{"compound": "reaction Rh(acac)(cod)* → Rh(cod)* + acac* on Rh(111) precovered with 5.7 CO per nm²", "system": "1.57 nm² cell, acac: acetylacetonate, cod: 1,5-cyclooctadiene", "method": "rev-vdW-DF2", "remark": "DFT didn't follow the whole path", "Rh-O distance in the transition state (breaking bond) [Å]": 2.69, "magnitude of the transition state's imaginary frequency (rigid slab) [cm-1]": 47, "net Bader charge on the adsorbate in the transition state [e]": 0.30, "zero-point correction to the forward barrier [eV]": -0.03}